Simulation summary

## Ag2In3Bi in Fmm2, (110) slab, 7.4 Å film
r²SCAN results
mean nearest-neighbor separation: 2.893 Å
film thickness (nucleus to nucleus): 6.101 Å
minimum distance between any two atoms: 2.808 Å

## Y2VO5 in C2/c, Sb substitutional on vanadium (Sb(V)), 1 in 4
r²SCAN results
unit-cell edge length a: 15.15 Å
unit-cell edge length b: 6.796 Å
c-axis length: 10.43 Å
average distance from the impurity site to the 4 nearest atoms: 2.169 Å
relative change in mean atomic volume: 1.150 %

## HfZrMoO6 in P1
r²SCAN results
maximum atom-resolved spin moment: 1.094 Bohr magnetons

## RhNi3Al4 in P4/mmm, (110) surface, 10.2 Å film
HSE06 results
work function φ: 4.85 eV

## ScIn2AlN4 in R3m, (11-20) slab, 4.7 Å film
PBEsol results
surface formation energy: 2.24 J/m²

## NbZrTi2As2 in Cmcm
PBEsol results
mean atomic volume: 16.5 Å³/atom

## GaO in Immm, (010) surface, 9.9 Å film
HSE06 results
calculated minimum direct band gap: 3.154 eV

## Al4B4N7P in Pm, Si substitutional on B (Si(B)) (site 3 of 4), 25% Si
revTPSS results
DOS within ~0.4 eV of EF: 0.083 states/eV per atom

## ThPo2Br2 in C2/m, (001) slab, 13.5 Å film
PBEsol results
remark: doubtful: the gap is so narrow that the bands may be crossed or inverted
calculated minimum direct band gap: 0.287 eV

## hexagonal GeSb4Te7 in P-3m1, Pd substituting for Sb (site 2 of 2), 1 in 16
PBE0 results
remark: doubtful: the moment doesn't fit the electron count, so bands are partly filled on this k-mesh
calculated largest energy gap near the Fermi level: 0.299 eV
calculated energy separation between the highest filled and lowest empty states: 0.000 eV
total spin magnetic moment of the cell: 1.5 Bohr magnetons
maximum atom-resolved spin moment: 0.624 Bohr magnetons
measured: GeSb4Te7 (amorphous): optical gap 0.5 eV (film, optical transmission)

## Co5Pd in P-3m1, Ag substitutional on Pd (Ag(Pd)), 25% Ag
PBEsol results
DOS within ~0.4 eV of EF: 0.960 states/eV per atom
degree of spin polarisation around EF: -50.49 %
total spin magnetic moment of the cell: 33.16 Bohr magnetons
maximum atom-resolved spin moment: 1.806 Bohr magnetons

## CaPtAl in P4/nmm
AM05 results
DOS within ~0.4 eV of EF: 0.518 states/eV per atom

## TiRuRhZn in F-43m, (110) slab, 8.5 Å film
r²SCAN results
work function φ: 4.51 eV

## Y2PtTe, (11-20) film, about 10 Å thick (on the ordered crystal's own axes), with Sn for the outermost Pt
HSE06 results
work function φ: 3.81 eV

## AgAl3As2Te2 in P-4m2, Se substituting for Te, 1 in 8
HSE06 results
calculated largest energy gap near the Fermi level: 1.519 eV
calculated energy separation between the highest filled and lowest empty states: 1.519 eV

## Mo8Ru in I4/mmm
PBEsol results
min. optical phonon freq. at Γ (imag. as negative): 123.5 cm^-1

## Ca2Ru2O7 in Imma, neutral Ru vacancy (V(Ru)) (site 1 of 2), 44-atom cell
r²SCAN results
mean outward relaxation of the nearest neighbours around the defect: 0.132 Å
largest atomic shift in the host crystal: 0.384 Å

## Cs2PtSSe in Imm2
r²SCAN results
calculated largest energy gap near the Fermi level: 1.372 eV
calculated energy separation between the highest filled and lowest empty states: 1.372 eV

## Fe3Pt2Pd in P4/mmm
PBEsol+DMFT results
largest long-lived d-shell local moment in the paramagnetic state: 2.655 Bohr magnetons
largest instantaneous d-electron local moment: 2.853 Bohr magnetons

## AuInSb in P3m1
HSEsol results
calculated electronic band gap: 0.00 eV

## LiCaAs in Pnma, (001) surface, 3.9 Å film
MS0 results
ionization potential: 2.81 eV

## CdNiC2O6 in R-3, Li substituting for Ni, 1 in 7
DD-r2SCANH results
remark: doubtful: the k-mesh, or the interpolation on it, may be too coarse
calculated largest energy gap near the Fermi level: 5.340 eV

## Hf2Pt3 in I4/mmm, (001) slab, 21.8 Å film
HSE06 results
work function φ: 5.22 eV

## Fe4Ir in I4/m
HSE06 results
DOS within ~0.2 eV of EF: 0.359 states/eV per atom
degree of spin polarisation around EF: -44.19 %
maximum atom-resolved spin moment: 3.077 Bohr magnetons